First-principles data

Formula & Symmetry & Theory & Remark & Intrinsic thermopower at room temperature with a scattering rate proportional to the density of states [uV/K] & Intrinsic thermopower at 600 K with a scattering rate proportional to the density of states [uV/K] & Intrinsic thermopower at 900 K with a scattering rate proportional to the density of states [uV/K] \\
\hline
Ga2CuAgSe4 & I-4 & r2SCAN + spin-orbit coupling & The undoped crystal's own electrons and holes change the coefficient by 10 μV/K or more up to 10¹⁸ per cm³ at 600 K and up to 10¹⁹ at 900 K, and the second set's often at heavier doping and lower temperature too. Those values, of which some even have their sign reversed, hang on the gap, and on giving electrons and holes the same relaxation time. r2SCAN usually makes a gap too narrow. HSE06 gives these bands a gap of 1.28 eV & -913 & -441 & -276 \\